α-bismuth(III) oxide
functional: r2SCAN
hole mass (at 11° from c): 0.94 m_e
hole mass (at 11° from the normal to the bc plane): 1.5 m_e
hole mass (along b): 2.0 m_e

C16H14MnN3O4 (space group P-1)
functional: r²SCAN+rVV10
hole mass (along a): 4.8 m_e

KNO3Si2 (space group P6322)
functional: r2SCAN
hole mass (in the ab plane): 10 m_e
hole mass (along c): 1.0 m_e

RbKHgO2 (space group I4mm)
functional: r2SCAN
hole mass (in the ab plane): 2.8 m_e
hole mass (along c): 13 m_e

K2O6PbRh2 (space group C2/m)
functional: r2SCAN
hole mass (at 2° from a): 2.5 m_e
hole mass (along b): 4.5 m_e
hole mass (at 2° from the normal to the ab plane): 25 m_e

C6H14Cl2N2O2Pt (space group Pc)
functional: r²SCAN+rVV10
hole mass (along a): 16 m_e
hole mass (normal to the ab plane): 40 m_e

CaNiO9P2V (space group Pnma)
functional: r²SCAN+U
hole mass (along b): 11 m_e

Ge2ON2 (space group Cmc21)
functional: r2SCAN
hole mass (along c): 1.4 m_e
hole mass (along b): 2.2 m_e
hole mass (along a): 7.3 m_e

Br8HgTl2U (space group P2/m)
functional: r²SCAN+U
hole mass (along b): 1.7 m_e
hole mass (at 8° from the normal to the ab plane): 2.1 m_e
hole mass (at 8° from a): 3.9 m_e

CsF4H2Tl (space group I422)
functional: r2SCAN
hole mass (in the ab plane): 2.0 m_e
hole mass (along c): 0.89 m_e

CaCl9Rb3Sn2 (space group P-3m1)
functional: r²SCAN+rVV10
hole mass (in the ab plane): 0.60 m_e
hole mass (along c): 0.55 m_e

FeO5PZn (space group Cc)
functional: r²SCAN+U
hole mass (along c): 0.86 m_e
hole mass (along b): 5.3 m_e
hole mass (normal to the bc plane): 7.8 m_e

Ba4Eu4Zn3PtO15 (space group P63mc)
functional: r2SCAN
hole mass (in the ab plane): 20 m_e
hole mass (along c): 18 m_e

Sb2SiZn (space group I-42d)
functional: r²SCAN+rVV10
hole mass (in the ab plane): 0.28 m_e
hole mass (along c): 0.24 m_e

Ba3Hf2Se7 (space group Cmmm)
functional: r²SCAN+rVV10
hole mass (along a): 0.75 m_e
hole mass (along b): 1.2 m_e
hole mass (along c): 40 m_e

C8H7O2RbTe (space group P21/c)
functional: r²SCAN+rVV10
hole mass (at 18° from the normal to the ab plane): 1.2 m_e
hole mass (along b): 2.9 m_e
hole mass (at 18° from a): 33 m_e

Li2NaNpO4 (space group Cm)
functional: r2SCAN
hole mass (along b): 1.9 m_e
hole mass (at 3° from c): 37 m_e

C19H13NO (space group P-1)
functional: r²SCAN+rVV10
hole mass (along a): 6.9 m_e
hole mass (at 14° from b): 28 m_e

GeHRb (space group P21/m)
functional: r²SCAN+rVV10
hole mass (at 15° from [101]): 0.74 m_e
hole mass (along b): 1.8 m_e
hole mass (at 3° from [10−1]): 2.3 m_e

C8H14N4OS (space group P-1)
functional: r²SCAN+rVV10
hole mass (at 3° from a): 4.9 m_e
hole mass (at 16° from the normal to the ac plane): 24 m_e

Br2GaIn (space group P21/m)
functional: r²SCAN+rVV10
hole mass (along b): 0.18 m_e
hole mass (at 8° from c): 0.41 m_e
hole mass (at 8° from the normal to the bc plane): 0.81 m_e

CaSnSr (space group P-62m)
functional: r2SCAN
hole mass (in the ab plane): 1.9 m_e
hole mass (along c): 0.042 m_e

BaSrAg2Sb2 (space group P-3m1)
functional: r²SCAN+rVV10
hole mass (in the ab plane): 0.11 m_e
hole mass (along c): 0.58 m_e

C6H3ClF3NO (space group P21/c)
functional: r²SCAN+rVV10
hole mass (at 9° from a): 15 m_e
hole mass (along b): 34 m_e
hole mass (at 9° from the normal to the ab plane): 42 m_e